First-principles data

Formula & System & Method & Result \\
\hline
first TS of Ge-O cleavage (GeO$_{2}$ cluster model Ge(OH)$_{3}$-OGe(OH)$_{3}$, etching species F⁻, aqueous) & 1 further explicit water, etchant at 1 mol/L, associative path; at this point: Ge-F forms & B3LYP-D4/C-PCM & Ge–O_LG distance (LG: leaving group) 1.780 angstrom; imaginary frequency magnitude 109 cm-1; d(Ge–F) of the forming bond 2.486 angstrom; angle between the forming bond and the leaving-group bond 85 ° \\
transition state 2 of the aqueous-phase Ge(OH)$_{3}$-OGe(OH)$_{3}$ + H$_{3}$PO$_{4}$ reaction (Ge–O scission, cluster model of GeO$_{2}$) & 2 further explicit waters, etchant at 1 mol/L, associative path; at this point: H transfer & B3LYP-D4/C-PCM & Ge–O_LG distance (LG: leaving group) 2.015 angstrom; imaginary frequency magnitude 542 cm-1 \\
protolytic elimination of H$_{2}$ from GeH$_{3}$OH + H$_{2}$O to form GeH$_{2}$(OH)$_{2}$ in the gas phase & - & ωB97X-D3(BJ) & length of the newly formed Ge–O bond in the first product 1.78 angstrom; Mayer bond order of the first product's new germanium–oxygen bond 1.07; net atomic charge of Ge in the first product by Hirshfeld partitioning 0.48 e; r(H-H) for the newly formed bond in product 2 0.76 angstrom; Mayer bond order of the new H-H bond in the second product 1.00 \\